{"compound": "TiWRh3Co3", "space_group": "P-4m2", "method": "HISS", "DOS near EF (about ±0.4 eV) [states/eV per atom]": 0.319}
{"compound": "Ca3La2", "space_group": "R-3m", "system": "neutral V_{La}, 35-atom simulation cell", "method": "r²SCAN+SOC", "DOS near EF (about ±0.4 eV) [states/eV per atom]": 1.300}
{"compound": "Ca4AuAg2", "space_group": "R-3m", "system": "Cd_{Ag}, sublattice concentration 1/8", "method": "HSE06", "DOS near EF (about ±0.4 eV) [states/eV per atom]": 0.598}
{"compound": "Y2FeZnC", "space_group": "P4/mmm", "method": "HSE06", "DOS near EF (about ±0.4 eV) [states/eV per atom]": 0.330}
{"compound": "Nb3W2Mo4", "space_group": "P-3m1", "method": "HSE06", "DOS near EF (about ±0.4 eV) [states/eV per atom]": 0.421}
{"compound": "K2NaCdF6", "space_group": "I4/m", "system": "Al substituting for Cd, 1 in 4", "method": "r²SCAN+SOC", "remark": "doubtful: the average over energy may be far from the value at the Fermi level itself, and can even change the other way", "DOS near EF (about ±0.4 eV) [states/eV per atom]": 0.475}
{"compound": "La2IrNi4Sb3", "space_group": "P-4m2", "system": "Sn_{Sb} (4-fold site), with 8.33% tin", "method": "LDA", "DOS near EF (about ±0.4 eV) [states/eV per atom]": 0.893}
{"compound": "FeIr2Pt", "space_group": "I-4m2", "method": "r²SCAN", "DOS near EF (about ±0.4 eV) [states/eV per atom]": 0.769, "spin polarization near the Fermi level [%]": -7.11, "max. atomic spin moment ms [Bohr magnetons]": 3.351}